When a ZrO₂(100) thin-film capacitor (tetragonal P42/nmc polymorph) with Ta-terminated TaN(111) electrodes at zero bias (short circuit) (8 cation planes thick, clamped to the polar phase's lattice, pseudocubic indices, fourfold axis in the plane along the polar phase's long axis, rock-salt TaN strained to fit the film, abrupt single-domain model, at the narrower of its two interfaces) is calculated with r2SCAN+rVV10 (remark: not checked against measurements; an electrode reconstructed), the areal density of contacts from the film's Zr to the electrode's Ta is 26.3 per nm², the shortest length of contacts from the film's Zr to the electrode's Ta is 2.92 Å and the mean length of contacts from the film's Zr to the electrode's Ta is 3.37 Å.